Computed values

Q: What does HSE06 give for orthorhombic ZnCl2?
A: The computed lowest direct bandgap is 5.48 eV.

Q: What does derived from G0W0@r²SCAN give for K2P3 in Fmmm?
A: The computed abs(E_g(G0W0) − 2.3 eV) is 0.36 eV.